Simulation summary

## trigonal Ge3Si2C3(11-20) slab (P3m1, No. 156), d_slab = 6.6 Å
PW91 results
remark: doubtful: it includes the strain energy of another functional's geometry
surface energy σ: 0.82 J m-2

## L12 Ni3Mn(111) slab (Pm-3m, No. 221), d_slab = 4.0 Å
GGA-PBEsol results
surface energy σ: 2.36 J m-2

## trigonal InGaN2(11-20) slab (P3m1, No. 156), d_slab = 5.0 Å
MACE-MPA-0 (machine-learned potential) results
surface energy σ: 1.29 J m-2

## rhombohedral Ti2Co3Al3(11-20) slab (R3m, No. 160), d_slab = 5.5 Å
GGA-PBEsol results
surface energy σ: 1.55 J m-2

## Th3B2C3 (P2/m), (110) surface, 5.2 Å film
SevenNet-l3i5 (machine-learned potential) results
surface energy σ: 0.73 J m-2

## tetragonal SnO2(100) slab (P42/nmc, No. 137), d_slab = 7.2 Å
LDA results
remark: doubtful: it includes the strain energy of another functional's geometry
surface energy σ: 1.26 J m-2

## monoclinic ZrGeSi(001) slab (C2/c, No. 15), d_slab = 6.8 Å
GGA-PBEsol results
surface energy σ: 1.80 J m-2

## ZnSnBi2 (R3m), (11-20) surface, 9.2 Å film
r²SCAN results
remark: doubtful: it includes the strain energy of another functional's geometry
surface energy σ: 0.42 J m-2

## orthorhombic Ni2InSb(100) slab (Pmn21, No. 31), d_slab = 3.8 Å
GGA-PBEsol results
surface energy σ: 1.11 J m-2

## B1 YN(110) slab, d_slab = 8.6 Å
LDA results
remark: doubtful: it includes the strain energy of another functional's geometry
surface energy σ: 2.60 J m-2

## CaAl2Si2-type BaCd2As2 (P-3m1), (10-11) surface, 10.4 Å film
r²SCAN results
surface energy σ: 0.73 J m-2

## rhombohedral In5P3Sb2(11-20) slab (R3m, No. 160), d_slab = 6.5 Å
PET-OMAD-S (machine-learned potential) results
surface energy σ: 0.53 J m-2

## MnP-type NiGe(010) slab, d_slab = 5.2 Å
GGA-PBEsol results
surface energy σ: 1.67 J m-2

## cubic Cu(111) slab (Fm-3m, No. 225), d_slab = 22.7 Å
GGA-PBE results
remark: doubtful: it includes the strain energy of another functional's geometry
surface energy σ: 1.29 J m-2
experiment: Cu (Fm-3m): mean surface energy 1.65 J/m² (solid-vapor)

## orthorhombic Ga2NP(100) slab (Pmn21, No. 31), d_slab = 3.5 Å
GGA-PBE results
remark: doubtful: it includes the strain energy of another functional's geometry
surface energy σ: 0.46 J m-2

## quartz-type GeO2(0001) slab, d_slab = 9.6 Å
LDA results
remark: doubtful: it includes the strain energy of another functional's geometry
surface energy σ: 0.49 J m-2

## hcp Y(10-10) slab, d_slab = 6.2 Å
GGA-PBE results
remark: doubtful: it includes the strain energy of another functional's geometry
surface energy σ: 0.94 J m-2

## tetragonal Ni3IrGe2Si2(100) slab (I4mm, No. 107), d_slab = 9.3 Å
GGA-PBE results
surface energy σ: 0.93 J m-2

## tetragonal Au2CuSn(110) slab (P4mm, No. 99), d_slab = 5.0 Å
GGA-PBE results
remark: doubtful: it includes the strain energy of another functional's geometry
surface energy σ: 0.68 J m-2

## orthorhombic Mg2Cd(001) slab (Cmcm, No. 63), d_slab = 7.6 Å
SevenNet-0 (machine-learned potential) results
surface energy σ: 0.51 J m-2

## orthorhombic Ga4AlPAs4(100) slab (Imm2, No. 44), d_slab = 6.0 Å
GGA-PBEsol results
surface energy σ: 0.80 J m-2

## orthorhombic AuCuSn2(010) slab (Imm2, No. 44), d_slab = 15.8 Å
GGA-PBE results
surface energy σ: 0.92 J m-2

## monoclinic Cs2AgCuO2(010) slab (C2/m, No. 12), d_slab = 11.8 Å
GGA-PBE results
surface energy σ: 0.18 J m-2

## rhombohedral AgAl(11-20) slab (R-3m, No. 166), d_slab = 7.3 Å
EAM (force field) results
surface energy σ: 1.13 J m-2